## MgHfCuZn [F4̄3m], (110) face, 9.0 Å film
DFT-r2SCAN results
average nearest-neighbour interatomic distance: 2.674 Å
height difference between the highest and lowest nuclei in the film: 7.073 Å
smallest interatomic separation: 2.600 Å

## CsGeBrI₂ [P1], neutral Ge vacancy, 30-atom cell
DFT-PBEsol results
mean outward relaxation of the nearest neighbours around the defect: 0.139 Å
maximum change in position of a host atom: 0.478 Å

## Ti₃GaC [C2/m], Ta replacing Ti (next to 1 C), 1 in 18
optB88-vdW results
remark: doubtful: it includes the strain energy of another functional's geometry
ΔE_sub: 0.29 eV

## CdMg4ZnO6 [Cm], neutral O vacancy (next to 1 Cd and 3 Mg), 36-atom cell
DFT-r2SCAN results
mean outward relaxation of the nearest neighbours around the defect: -0.050 Å
maximum change in position of a host atom: 0.494 Å

## Y8Co3IrPd2 [Pm]
DFT-r2SCAN results
mean interatomic distance between iridium and its 8 nearest neighbouring atoms: 2.943 Å
mean interatomic distance between cobalt and its 8 nearest neighbouring atoms: 2.918 Å

## NiSnSb [Pmn21]
MACE-MPA-0 (machine-learned potential) results
remark: doubtful: it relaxed to a cell whose proportions differ from the given one's by over 8%
lowest optical phonon frequency at Γ (imaginary shown as negative): 70.79 1/cm

## LiGaO₂ [I4̄2d], (110) face, 7.9 Å film
r2SCAN+D3(BJ)-ATM results
valence band maximum below the vacuum level: 6.53 eV

## HgO [P3₂21], Fe replacing Hg, 1 in 12
PBEsol+DMFT results
max. long-lived d moment (PM state): 4.704 μB
maximum equal-time d-shell moment: 4.733 μB

## SrAuCuGe2 [I-4m2], Al substituting for Ge, 1 in 10
r2SCAN+SOC results
remark: doubtful: it includes the strain energy of another functional's geometry
ΔE_sub: -0.05 eV

## Ge7SbSSe6Te [P1], far pair
r2SCAN+rVV10 results
minimum distance between the two antimony atoms: 5.236 Å

## Pt₃TeS₄Se [R3]
HSE06+D3 results
theoretical E_g: 0.63 eV

## Ca₂MgCu₃As₄ [P4̄m2], Au replacing Cu (4-fold site), 1 in 12
r2SCAN+rVV10 results
density of states within about 0.4 eV of the Fermi energy: 0.131 states/eV per atom

## Ti₅PdSb₂ [C2/c], Nb replacing Ti (6-fold site), 1 in 20
DFT-r2SCAN results
density of states within about 0.4 eV of the Fermi energy: 1.075 states/eV per atom

## LaCo₄B [P6/mmm]
PBEsol+SOC results
density of states within about 0.4 eV of the Fermi energy: 1.161 states/eV per atom
maximum site-projected spin moment: 1.553 μB
maximum on-site orbital magnetic moment (absolute value): 0.122 μB

## MnCu₄S₅ [I4̄], (100) face, 4.0 Å film
BEEF-vdW results
net spin moment: 0.18 μB/atom

## Sc₂Zr₃N₄ [P3̄m1]
DFT-HSE06 results
remark: doubtful: it includes the strain energy of another functional's geometry
formation enthalpy: -1.77 eV atom⁻¹

## Pt₁₀GeSi₄ [C2/m], (100) face, 10.2 Å film
DFT-PBEsol results
electron work function: 5.36 eV

## BiAlO₃ [Pcca], (001) face, 4.9 Å film
HISS+SOC results
valence band maximum below the vacuum level: 6.35 eV

## Hf₃Sn₂Se₅Te₅ [P1], neutral Hf vacancy (site 3 of 3), 30-atom cell
r2SCAN+D3(BJ) results
remark: doubtful: the cell, or its vacuum, may be too small for this result
mean outward relaxation of the nearest neighbours around the defect: 0.045 Å
maximum change in position of a host atom: 1.031 Å

## Cs5AuAs2 [R-3m], Cd substituting for Au, 1 in 4
TASK results
theoretical widest gap in the density of states around E_F: 1.624 eV
theoretical ε(lowest unoccupied) − ε(highest occupied): 0.000 eV

## CdP2 [Pna21], Ti substituting for Cd, 1 in 8
PBEsol+SOC results
net magnetic moment of the simulation cell (spin only): 2 μB
maximum site-projected spin moment: 1.312 μB
maximum on-site orbital magnetic moment (absolute value): 0.030 μB

## GaAlPSb [Pm], Se replacing P (site 1 of 2), 1 in 8
DFT-HSE06 results
theoretical widest gap in the density of states around E_F: 0.932 eV
theoretical ε(lowest unoccupied) − ε(highest occupied): 0.000 eV

## Fe₃Al₂B₂ [Cmmm], (110) face, 14.2 Å film
optB88-vdW results
remark: doubtful: it includes the strain energy of another functional's geometry
E_surf: 2.99 J/m^2

## Ti₃Sn [Pm3̄m], Mn replacing Ti, 1 in 24
BEEF-vdW results
density of states within about 0.4 eV of the Fermi energy: 1.513 states/eV per atom
spin polarisation in the vicinity of the Fermi level: 0.33 %
maximum site-projected spin moment: 3.225 μB